Calculated properties

We ran r2SCAN on α′-Ga2S3 in Cc and found that its refractive indices for light polarised (at θ = 67° from z and φ = 0° from x) is 2.307, its refractive indices for light polarised (along b) is 2.338 and its refractive indices for light polarised (at θ = 23° from z and φ = 180° from x) is 2.367.
We ran r2SCAN on BaAg2GeSe2S2 in C2 and found that its refractive indices for light polarised (at θ = 60° from z and φ = 0° from x) is 2.428, its refractive indices for light polarised (at θ = 30° from z and φ = 180° from x) is 2.586 and its refractive indices for light polarised (along b) is 2.659.
We ran r2SCAN on SrZrTeO6 in P312 and found that its refractive indices for light polarised (across c) is 1.923 and its refractive indices for light polarised (along c) is 1.688.
We ran r2SCAN on orthorhombic CsCN7 in P212121 and found that its refractive indices for light polarised (along a) is 1.542, its refractive indices for light polarised (along b) is 1.613 and its refractive indices for light polarised (along c) is 1.642.